First-principles data

r2SCAN + SOC run on AgGaTe2 in I-42d, holes (remark: The undoped crystal's own electrons and holes change the coefficient by 10 μV/K or more up to 10¹⁸ per cm³ at 900 K, and the second set's often at heavier doping and lower temperature too. Those values hang on the gap, and on giving electrons and holes the same relaxation time. r2SCAN usually makes a gap too narrow. HSE06 gives these bands a gap of 1.05 eV) finished: Seebeck coefficient S at T = 900 K and doping concentration 1e+18 cm⁻³ = 329 uV/K, Seebeck coefficient S at T = 900 K and doping concentration 1e+19 cm⁻³ = 397 uV/K, Seebeck coefficient S at T = 900 K and doping concentration 1e+20 cm⁻³ = 221 uV/K, Seebeck coefficient S at T = 900 K and doping concentration 1e+21 cm⁻³ = 88 uV/K